First-principles data

- Ca2ZnSi [Amm2]: r²SCAN E_form -0.4 eV/atom